First-principles data

At the DFT (r2SCAN) level, Co1 Te2 Ti6 (P-62m, hexagonal) (remark: metallic, and in good metals electrons carry most of the heat) shows a K/G of 1.87, a longitudinal wave speed cL of 5.88 km s⁻¹, a shear sound velocity of 3.28 km s⁻¹, an average elastic wave velocity vm of 3.66 km s⁻¹, a Debye temperature of 421 K and an amorphous limit of the lattice thermal conductivity of 1.0 W m-1 K-1.